Q: What does r2SCAN meta-GGA give for A15 triniobium aluminide?
A: The density is 7.29 g/cm³, the energy above competing phases is 37 meV/atom, the cohesive energy is 5.95 eV/atom and the states at Fermi level is 1.65 per eV per atom.
As measured, Nb3Al (Pm-3n) has a density of 7.3 g/cm³ (A15).

Q: What does r2SCAN meta-GGA give for RbTl3Ca8CoTa9NbSbO39 in P1?
A: The density is 6.58 g/cm³, the energy above competing phases is 46 meV/atom and the cohesive energy is 6.36 eV/atom.

Q: What does r2SCAN meta-GGA give for Zr2YN in Cmmm?
A: The density is 5.95 g/cm³, the energy above competing phases is 84 meV/atom, the cohesive energy is 6.02 eV/atom and the states at Fermi level is 0.84 per eV per atom.

Task: estimate the r²SCAN+rVV10 result for Nb3V in Fm-3m.
Answer: density 8.03 g/cm³, energy above competing phases 60 meV/atom, cohesive energy 6.28 eV/atom and states at Fermi level 0.92 per eV per atom

Task: estimate the r2SCAN meta-GGA result for Sc3GeN3 in P4/mmm.
Answer: density 4.59 g/cm³, energy above competing phases 256 meV/atom, cohesive energy 5.94 eV/atom and states at Fermi level 0.10 per eV per atom

Task: estimate the r2SCAN meta-GGA result for Y5ZrN6 in P63/mmc.
Answer: density 6.06 g/cm³, energy above competing phases 56 meV/atom, cohesive energy 6.50 eV/atom and states at Fermi level 0.10 per eV per atom

Q: What does r2SCAN meta-GGA give for Ni4KP3 in P4/mmm?
A: The density is 4.84 g/cm³, the energy above competing phases is 30 meV/atom, the cohesive energy is 4.24 eV/atom and the states at Fermi level is 0.62 per eV per atom.

Q: What does r2SCAN meta-GGA give for Ca7Ti8TcO24 in Pmm2?
A: The density is 4.27 g/cm³ and the cohesive energy is 6.44 eV/atom.

Q: What does r2SCAN meta-GGA give for Pr3Tm2Ru2 in C2/c?
A: The density is 8.36 g/cm³, the energy above competing phases is 45 meV/atom and the states at Fermi level is 0.58 per eV per atom.

Q: What does r2SCAN meta-GGA give for IrCo2Ta in I4/mmm?
A: The density is 15.57 g/cm³, the energy above competing phases is 33 meV/atom, the cohesive energy is 6.43 eV/atom and the states at Fermi level is 0.55 per eV per atom.

Q: What does r2SCAN meta-GGA give for HfCo2Ge in Fm-3m?
A: The density is 11.36 g/cm³, the cohesive energy is 5.36 eV/atom and the states at Fermi level is 0.17 per eV per atom.

Q: What does DFT (PBEsol) give for In2IrLi in Fm-3m?
A: The density is 10.64 g/cm³, the energy above competing phases is -28 meV/atom and the states at Fermi level is 0.37 per eV per atom.

Q: What does r2SCAN meta-GGA give for Au4Cu7Pt20Ir in P4/mmm?
A: The density is 18.71 g/cm³, the energy above competing phases is 56 meV/atom, the cohesive energy is 5.12 eV/atom and the states at Fermi level is 0.95 per eV per atom.

Q: What does r2SCAN meta-GGA give for SnPbCa2Si2O10 in P-1?
A: The density is 5.11 g/cm³, the energy above competing phases is 9 meV/atom and the cohesive energy is 5.57 eV/atom.

Q: What does r2SCAN meta-GGA give for NbZrSrBaO6 in P-3?
A: The density is 5.70 g/cm³ and the cohesive energy is 6.53 eV/atom.

Task: estimate the r2SCAN meta-GGA result for MoTaC in P3m1 (no spin).
Answer: density 12.18 g/cm³, cohesive energy 7.48 eV/atom and states at Fermi level 0.344 per eV per atom

Q: What does r2SCAN meta-GGA give for TlGaTe2 (thallium gallium ditelluride) in C2?
A: The density is 6.34 g/cm³, the energy above competing phases is 15 meV/atom and the cohesive energy is 2.81 eV/atom.

Q: What does r²SCAN+rVV10 give for Bi4BaLi2O12 in R-3?
A: The density is 7.00 g/cm³, the energy above competing phases is 42 meV/atom and the cohesive energy is 4.06 eV/atom.

Q: What does r²SCAN+rVV10 give for Ba3MgIr2 in Fd-3m?
A: The density is 8.31 g/cm³, the cohesive energy is 3.96 eV/atom and the states at Fermi level is 0.546 per eV per atom.

Task: estimate the r2SCAN meta-GGA result for CdCu2GeO4 in C2/c.
Answer: density 6.40 g/cm³, energy above competing phases 51 meV/atom and cohesive energy 4.18 eV/atom

Task: estimate the r²SCAN+rVV10 result for In4PtRh3 in Im-3m.
Answer: density 12.02 g/cm³, energy above competing phases 45 meV/atom, cohesive energy 4.74 eV/atom and states at Fermi level 0.60 per eV per atom

Q: What does r²SCAN+rVV10 give for Nb2MgAg2O4F6 in P21/c?
A: The density is 5.49 g/cm³ and the cohesive energy is 5.29 eV/atom.

Task: estimate the r2SCAN meta-GGA result for Ti2HfPdS6 in P312.
Answer: density 4.99 g/cm³, energy above competing phases 33 meV/atom, cohesive energy 5.19 eV/atom and states at Fermi level 0.30 per eV per atom

Q: What does r2SCAN meta-GGA give for MoW3Ge in P4/nmm?
A: The density is 15.38 g/cm³, the energy above competing phases is 31 meV/atom, the cohesive energy is 6.72 eV/atom and the states at Fermi level is 0.23 per eV per atom.